Calculated properties

| compound | space group | case | method | remark | VBM depth below vacuum [eV] | lab value |
|---|---|---|---|---|---|---|
| ZnSiP2 | P3m1, trigonal | (11-20) face, 3.8 Å film | PBE | - | 5.75 | - |
| CsBSe3 | P2_1/c, monoclinic | (001) face, 12.2 Å film | HSE06@PBE | - | 5.12 | - |
| zinc-blende InSb | F-43m | (110) surface, 11.7 Å film | revPBE | - | 4.45 | ionisation energy 4.84 eV (single crystal, (110) face, 1x1 surface) |
| Sb2O2BrI | P4mm | sheet, 2 layers | RPBE+D3 | doubtful | 6.78 | - |